We ran r2SCAN+rVV10 on Ga₂S₃ (space group P-3c1, No. 165) and found that its stabilisation energy of the self-trapped hole relative to the delocalised hole is 0.22 eV and its energy of the self-trapped hole level above the valence band maximum is 0.67 eV. We ran r2SCAN+rVV10 on Li₃ScCl₆ (space group P6₃/mcm, No. 193) and found that its stabilisation energy of the self-trapped hole relative to the delocalised hole is 0.91 eV and its energy of the self-trapped hole level above the valence band maximum is 2.53 eV. When Rb₁₅Ga(BF₄)Br₉Cl₆ (space group R3m, No. 160) is calculated with r2SCAN+rVV10, the stabilisation energy of the self-trapped hole relative to the delocalised hole is 1.76 eV and the energy of the self-trapped hole level above the valence band maximum is 3.37 eV. When Li₂ZnSiS₄ (space group Pc, No. 7) is calculated with r²SCAN, the stabilisation energy of the self-trapped hole relative to the delocalised hole is 0.18 eV and the energy of the self-trapped hole level above the valence band maximum is 1.14 eV. We ran r²SCAN on AlTaO₄ (space group I4₁md, No. 109) and found that its stabilisation energy of the self-trapped hole relative to the delocalised hole is 0.43 eV and its energy of the self-trapped hole level above the valence band maximum is 1.95 eV. We ran r²SCAN on In2SiF6 (space group Fm-3m) and found that its stabilisation energy of the self-trapped hole relative to the delocalised hole is 1.99 eV and its energy of the self-trapped hole level above the valence band maximum is 4.22 eV. We ran r2SCAN+rVV10 on CsAlF₄ (space group P4/mbm, No. 127) and found that its stabilisation energy of the self-trapped hole relative to the delocalised hole is 1.42 eV, its energy of the self-trapped hole level above the valence band maximum is 4.08 eV and its hole polaron migration barrier is 0.25 eV. We ran r2SCAN+rVV10 on H2Si2C2O (space group P-3m1) (remark: no self-trapped carrier was found) and found that its stabilisation energy of the self-trapped hole relative to the delocalised hole is 0.00 eV.